First-principles data

According to r2SCAN+D3(BJ), Sc$_8$Se$_6$TeS$_5$ (P2/m) has a harmonic average of the effective mass of holes over crystal directions of 0.352 m_0 and a mixing energy relative to Sc$_4$Se$_3$Te$_3$ and Sc$_4$Se$_3$S$_3$ in the R-3m structure of 21.31 meV/atom.
At the MS1 level, BaAgSbSe$_3$ (P2$_1$/m) (remark: doubtful) shows a harmonic average of the effective mass of holes over crystal directions of 0.977 m_0.
At the r2SCAN level, Ga$_4$SeS$_3$Te$_2$ (Cm) (remark: doubtful) shows a harmonic average of the effective mass of holes over crystal directions of 0.625 m_0.
According to r2SCAN+D3(BJ), KIrS$_2$ (R-3m) has a harmonic average of the effective mass of holes over crystal directions of 0.872 m_0.